formula, symmetry, functional, result
Y2AuAl, "Amm2, no. 38", r2SCAN meta-GGA, heat of formation -0.7 eV/atom
BaMg2F6, P4/mmm, an optimally tuned hybrid (PBE-based), tuned fraction of short-range exact exchange 51.6 %; quadratic spread of the Wannier function used to tune the functional 0.55 Å²
InSb2Te4, "R-3m, no. 166", "r2SCAN+rVV10, with independent particles", film extinction coefficient at 193 nm 1.47; 193 nm refractive index (RI) of the film 1.19
Pb2La4I3, P-3m1, isotropic Eliashberg theory in r2SCAN, superconducting critical temperature T_c from the isotropic Eliashberg equations 0.0 K